crystal	symmetry	case	theory	remark	⁶⁹Ga isotropic hyperfine coupling [MHz]	dipolar hyperfine coupling T(⁶⁹Ga) (A∥ = A<sub>iso</sub> + 2T) [MHz]
wurtzite GaN	-	K substitutional on Ga (K<sub>Ga</sub>), charge -1, spin 1/2, about Cs symmetry, nucleus: Ga with 4 N at 1.93 to 1.95 Å, 4.59 Å from the atom with the most spin, mean of 2 alike	r²SCAN on HSE06 geometries	rough, as it's sensitive to the k-mesh; the isotropic part lacks core polarization; in a test radical the isotropic part was over 25% off the all-electron value	1.98	3.09
beta-Ga2O3	C2/m	Br on O's site, charge +2, spin 1/2, on the O site with 3 Ga at a mean 1.91 Å, about C1 symmetry, nucleus: Ga with 6 O at 1.92 to 2.16 Å, 2.16 Å from the atom with the most spin	r²SCAN on HSE06 geometries	this charge is never the stable one; the isotropic part lacks core polarization; in a test radical the isotropic part was over 25% off the all-electron value	-45.8	1.58